Computed values

Crystal; System; Theory; Remark; Electric quadrupole coupling constant C_Q of the O-17 nucleus [MHz]
amorphous InGaZnO4 of low density (5.24 g/cm³); "O atom (bonded to 3 In and 1 Ga; 2.35 Å from the defect) at an O vacancy (charge +2; the missing O was bonded to 1 In and 2 Ga; nearest metals Ga at 1.9 Å, Ga at 2.2 Å, In at 2.7 Å, Ga at 3.2 Å and Zn at 3.5 Å)"; LAK on r2SCAN geometries; "such values missed their lab check; a learned potential made the glass"; 3.15